(101) surface of α-cristobalite SiO2 with a single-silanol density of 4.9 nm⁻², Si atom (in C4H11O2Si; bonded to 2 O and C, and to O of the surface) of the adsorbed product of the step O-Si(nPr)(OMe)2* + H2O → O-Si(nPr)(OH)(OMe)* + MeOH (earlier: Si(nPr)(OMe)3 binds at O-H and loses OMe as MeOH), at a coverage of 0.61/nm² by r2SCAN+rVV10 (remark: the product may have lower forms) => bond length Si-O 1.64 Å, bond length Si-C 1.85 Å, bond length Si-O (to the surface) 1.63 Å, height above the adsorbate-free surface's top heavy atom 1.1 Å